polar orthorhombic (Pca21) HfO2 with K on 6.25% of the cation sites and compensating vacancies on 4.69% of the O sites, stress-free, one quasi-random Hf30K2O61 cell; r²SCAN+rVV10 (remark: the polar phase is strongly distorted); Q_Bader(K), mean 0.81 e; Q_Bader(Hf), mean 2.72 e; Q_Bader(O), mean -1.36 e